{"formula": "excess carbon atom in a-TaC", "case": "single cell, most stable site, neighbours Ta 2.12, 2.16, 2.27, 2.29, 2.34 Å, no ZPE", "xc": "RPBE on rescaled r²SCAN geometries", "remark": "not checked against measurements; a learned potential made the glass", "ΔE_sol per atom at the most stable site, referenced to diamond [eV]": -0.01}
{"formula": "amorphous SiO2 with an areal fluorine density of 4.1 atoms/nm²", "case": "etch step (*O)2SiF2 + H2O(g) → (*O)SiF2(OH) + *OH (H2O breaking the Si-O back bond; once the site has reacted with 1 HF), Si site with initial bond lengths Si-F 1.56, 1.57 Å and Si-O 1.60, 1.60 Å, breaking the 1.60 Å bond, 1.45 nm² cell", "xc": "r²SCAN+rVV10", "remark": "one edge is a state of the slab's back; one patch of a glass that a learned potential made; one site of one small amorphous model; the surface is metastable, as it has a lower form", "E_HOMO − E_vac of the slab before reaction [eV]": -8.84, "lowest unoccupied level of the slab relative to the vacuum level before reaction [eV]": -2.33}
{"formula": "C", "sg": "Fd-3m", "case": "Fe on C's site, charge +1, spin 1/2, about D2d symmetry, nucleus: C with 4 C at 1.54 to 1.55 Å, 2.96 Å from the atom with the most spin, mean of 12 alike", "xc": "DD-PBE0 on HSE06 geometries", "carbon-13 contact hyperfine coupling [MHz]": -1.15, "b(¹³C) (where A∥ = a + 2b) [MHz]": 0.89, "Voronoi spin population of the atom [electrons]": -0.001}
{"formula": "a-InGaZnO (In:Ga:Zn = 10:1:1)", "case": "O atom (neighbours In at 2.01 Å (which has 6 O), In at 2.10 Å (6 O), In at 2.11 Å (6 O)), sample 7, generated by quenching, no defect introduced", "xc": "DFT-r2SCAN", "remark": "not checked against measurements; a learned potential made the glass", "ΔE_B(O 1s, initial state) with respect to the pristine-film O average [eV]": -0.77}
{"formula": "reaction Hf(CH3O)(MeCp)2(CH3)* → Hf(cyclo[C(CH2)CHCHCHCH])(CH3O)(MeCp)(CH3)* + H* on Hf/N-terminated HfN(100)", "xc": "harmonic transition-state theory on rev-vdW-DF2", "remark": "this method missed its lab check on barriers; an adsorbate's ring lies on the surface, and has nearly left its metal", "lg(k_rev/s⁻¹) at 300 °C, site-normalised, unit coverages": -6.0}
{"formula": "a 5-atom Nb cluster on monolayer WS2", "case": "lowest form found, unreacted with the surface", "xc": "rev-vdW-DF2", "remark": "the same calculation in r2SCAN+rVV10 missed its lab check", "ΔE per atom relative to bulk metal [eV]": 2.42, "E_frag (3 + 2 atoms, fragments adsorbed) [eV]": 3.73}
{"formula": "interstitially incorporated O close to where an amorphous HfO2 film meets a single layer of WSe2", "case": "0.2 Å into the monolayer WSe2 from interface 1, bonded to 1 Hf + 1 Se at charge 0, bonded to 3 Hf at charge -2", "xc": "HSE06+D3(BJ)", "remark": "one site in one model; the defect moves or rebonds away from this site; its depth differs with its charge; this method missed its lab check", "defect effective U parameter centered on charge state -1 [eV]": -2.37}
{"formula": "near-interface Si-O bond (regular, non-defective) in the SiO2/GaN(1-100) stack", "case": "1.3 Å into the amorphous SiO2 from interface 1, total charge 0, reaction: among the atoms of Si-O + a free H atom, a step that forms O-H", "xc": "RPBE + transition-state theory with a kT/h prefactor", "remark": "one path at one site in one model; a more direct path may be much lower; not checked against measurements", "lg(k_f/s⁻¹), ZPE-corrected, at 125 °C": 4.2, "lg(k_f/s⁻¹), ZPE-corrected, at 400 °C": 8.0}
{"formula": "zinc-blende CdTe", "sg": "F-43m", "case": "interstitial H, charge +1, atom: Te with 1 H at 1.67 Å and 3 Cd at 2.93 to 2.94 Å, 1.7 Å from the defect", "xc": "HSE06 ΔSCF on r²SCAN geometries", "remark": "such values missed their lab check, which had only other elements", "change in tellurium 3d binding energy from its perfect-crystal value [eV]": 1.34}
{"formula": "c-Si", "case": "Cu in an interstitial position, charge 0, spin 1/2, about Td symmetry, nucleus: Si with 4 Si at 2.36 to 2.39 Å and 1 Cu at 2.42 Å, 2.42 Å from the atom with the most spin, mean of 4 alike", "xc": "DD-PBE0 on HSE06 geometries", "remark": "probably depends on the cell's size; the isotropic part lacks core polarization", "isotropic part of the ²⁹Si hyperfine tensor [MHz]": -29.1, "silicon-29 dipolar hyperfine coupling constant (A∥ − A_iso)/2 [MHz]": 0.26}
{"formula": "wurtzite GaN", "sg": "P63mc", "case": "Fe on Ga's site next to S on N's site, charge +1, spin 5/2, about C3v symmetry, nucleus: Ga with 4 N at 1.94 to 1.96 Å, 3.23 Å from the atom with the most spin, mean of 6 alike", "xc": "r²SCAN on HSE06 geometries", "⁶⁹Ga quadrupolar coupling constant C_Q [MHz]": -5.39, "Voronoi spin population of the atom [electrons]": 0.011}
{"formula": "Sb substituting for Si at the coincidence interface of tetragonal MoSi2(110) with Ti(0001)", "case": "solute coverage 1 atom per 0.71 nm², 4:9 coincidence cell, 0.1° rotation, Ti strained 2.8% and 2.5%", "xc": "DFT-r2SCAN", "remark": "not checked against measurements; an idealized interface, with no sites tried inside the Ti; a lower structure may exist; a lower, rearranged form isn't counted", "segregation energy at the most stable site, relative to a substitutional site in bulk MoSi2 (negative = favorable segregation) [eV]": -0.94}
{"formula": "a-InGaZnO (In:Ga:Zn = 1:4:1)", "case": "O atom (bonded to 1 Ga and 3 Zn; to 1 Ga and 2 Zn without the defect; 2.59 Å from the defect) at an O vacancy holding two H (charge 0; as two H on metals; the missing O was bonded to 1 In, 1 Ga and 1 Zn; nearest metals Zn at 2.1 Å, Ga at 2.2 Å, In at 2.6 Å, Ga at 2.8 Å and Zn at 3.1 Å)", "xc": "LAK on r²SCAN geometries", "remark": "such values missed their lab check; a learned potential made the glass", "¹⁷O quadrupole coupling C_Q (eQV_zz/h) [MHz]": -2.36}
{"formula": "FE PbZr0.5Ti0.5O3 (tetragonal, P4mm, (001) orientation) contacted on both sides by TiC(001) electrodes shorted together", "case": "17 cation planes thick, ending in (Zr,Ti)O2, ordered alloy, rock-salt TiC strained to fit the film, abrupt single-domain model, planes counted from the interface that the polarization points away from", "xc": "r²SCAN+rVV10", "remark": "not checked against measurements; the electrode is strained by up to 7.7%", "layer-resolved out-of-plane cation–anion polar shift (cation layer 7) [angstrom]": 0.32, "layer-resolved out-of-plane cation–anion polar shift (cation layer 8) [angstrom]": 0.42, "layer-resolved out-of-plane cation–anion polar shift (cation layer 9) [angstrom]": 0.32, "layer-resolved out-of-plane cation–anion polar shift (cation layer 10) [angstrom]": 0.42, "layer-resolved out-of-plane cation–anion polar shift (cation layer 11) [angstrom]": 0.32, "layer-resolved out-of-plane cation–anion polar shift (cation layer 12) [angstrom]": 0.42}
{"formula": "unmodified tungsten (110)", "case": "ordered monolayer of C6H6O (R-OH → RO* + ½ H2, R = phenyl), grafting density 4.04 molecules/nm², 2 per simulation cell", "xc": "rev-vdW-DF2", "remark": "not checked against measurements", "substrate workfunction (WF) before SAM deposition [eV]": 5.07}
{"formula": "monoclinic HfO2(001) on amorphous SiO2", "case": "O atom (bonded to 1 Si at 1.59 Å and 1 Hf at 1.99 Å with an angle of 141°; 4.6 Å from the defect's centre; 1.3 Å into the amorphous SiO2 from the interface) at an O vacancy (charge -1; spin moment 1 μB; 0.6 Å into the amorphous SiO2 from the interface) in a stack", "xc": "PBEsol ΔSCF on HSE06 geometries", "remark": "atoms' shifts narrowly missed their lab check; one small model of the interface", "initial-state contribution to the O 1s core-level shift relative to the same atom without the defect [eV]": -0.33, "O 1s chemical shift due to final-state effects, relative to the same atom in the defect-free system [eV]": 0.01}
{"formula": "O vacancy with added H and F near the interface of SiO2 on the polar faces of 4H-SiC", "case": "0.9 Å into a-SiO2 from interface 1 (a-SiO2 on Si-face (0001) 4H-SiC)", "xc": "DFT-r2SCAN", "remark": "one site in one model; one charge is only metastable; its depth differs with its charge; the same calculation in HSE06 missed its lab check", "E_t − E_v (+1/0), 4H-SiC [eV]": -0.29}
{"formula": "bare monoclinic HfO2(-111)", "case": "O atom (bonded to C, and to Hf of the surface; O-C 1.17 Å, O-surface Hf 2.45 Å; one of 2 alike) of intact adsorbed dicobalt hexacarbonyl tert-butylacetylene, coverage 0.76 per nm²", "xc": "PBEsol ΔSCF on r²SCAN+rVV10 geometries", "remark": "its lab check passed, but had no case like this; at best metastable, as a reacted form is lower; less sure, as electrons probably drifted into a level that the hole pulls down", "BE(O 1s) relative to E_vac of the surface prior to adsorption (single-line experimental calibration) [eV]": 538.52, "XPS chemical shift of O 1s from the substrate component [eV]": 2.87}
{"formula": "uncovered, distorted (100) face of TaN in its cubic phase", "case": "surface Ta atom (bonded to 5 N, and to As of the adsorbate; 0.6 Å below the adsorbate-free surface's top heavy atom) beside intact adsorbed AsH3, at a coverage of 0.65/nm²", "xc": "r²SCAN ΔSCF on r²SCAN+rVV10 geometries", "remark": "its lab check passed, but had no case like this; the thin slab distorts; the surface is metastable, as it has a lower form; the slab is probably too thin, so it may be 0.4 eV off; at best metastable, as a reacted form is lower", "XPS chemical shift of Ta 4f7/2 from the substrate component [eV]": -0.22, "Ta 4f7/2 initial-state shift vs. the substrate line [eV]": -0.31, "final-state relaxation term in BE(Ta 4f7/2) − BE(substrate Ta 4f7/2) [eV]": 0.09}
{"formula": "1T-HfSe2 monolayer, free-standing, with adjacent upper-face and lower-face Se vacancies at minimum separation and one Sc atom", "case": "transition-state structure for through-plane migration across the sheet", "xc": "r²SCAN+rVV10", "perpendicular distance from the mid-plane of the sheet [angstrom]": 0.61, "Bader effective charge of Sc, positive for electron loss [e]": 1.23, "d_min(Sc–Se) [angstrom]": 2.68, "d_min(Sc–Hf) [angstrom]": 2.94, "energy cost of deforming the sheet [eV]": 1.08}
{"formula": "one C atom replacing Si in the vicinity of the Al2O3/4H-SiC(0001) interface", "case": "3-C, 1-O bonded site 1.0 Å into 4H-SiC from interface 1, Si face (0001) against Al2O3", "xc": "DFT-HSE06", "remark": "one site in one model; one charge is only metastable; includes a wider rearrangement of the stack; this method missed its lab check", "(+1/0) charge transition level above the VBM of amorphous Al2O3 [eV]": 1.31, "conduction band minimum of amorphous Al2O3 minus the (+1/0) charge transition level [eV]": 4.13, "E_t − E_v (0/-1), 4H-SiC [eV]": 3.66, "0/-1 defect level measured down from the conduction-band bottom of 4H-SiC [eV]": -0.52, "(0/-1) charge transition level above the VBM of amorphous Al2O3 [eV]": 5.26, "conduction band minimum of amorphous Al2O3 minus the (0/-1) charge transition level [eV]": 0.18}
{"formula": "one adsorbed Bi atom on the bare (110) surface of InP", "xc": "transition-state theory on r²SCAN+rVV10", "remark": "this method missed its lab check on barriers; a lower route may have been missed", "hop frequency per pathway in the easiest direction at 25 °C [s⁻¹]": 450000, "hop frequency per pathway in the easiest direction at 100 °C [s⁻¹]": 9.3e+06, "hop frequency per pathway in the easiest direction at 250 °C [s⁻¹]": 2.9e+08, "hop frequency per pathway in the easiest direction at 400 °C [s⁻¹]": 1.9e+09}
{"formula": "α-AlF3(01-12) at its sixfold site", "case": "ligand transfer F* + SOCl2 → Cl* + SOFCl, which hands Cl to a top Al atom (originally bonded to 6 F), 1.92 nm² cell", "xc": "rev-vdW-DF2//r²SCAN+rVV10", "remark": "not checked against measurements", "binding energy of the reactant on the surface before reaction (negative if bound) [eV]": -1.26, "energy of the separated products relative to the separated reactants [eV]": 0.36, "E(adsorbed products) − E(separated reactants) [eV]": -0.60, "product desorption energy [eV]": 0.96}
{"formula": "solid Ru(C9H5F3N3)2(CO)2 (C9H5F3N3 has SMILES FC(F)(F)c1cc(-c2ccccn2)[n-]n1)", "case": "molecular crystal, orthorhombic, Pbca, Z = 8", "xc": "rev-vdW-DF2", "density [g/cc]": 1.879, "shortest unit-cell edge [angstrom]": 13.309, "intermediate lattice parameter [angstrom]": 16.880, "length of the longest crystallographic axis [angstrom]": 18.292}